First-principles data

Q: What does r²SCAN+D4 give for NbSeCl [C2/m]?
A: The magnetization M is 0.0 μB/atom.

Task: estimate the DFT-PBEsol result for hexagonal DyRhBi [P-62m].
Answer: crystal density 12.20 g/cm³ and D(EF) 0.52 per eV per atom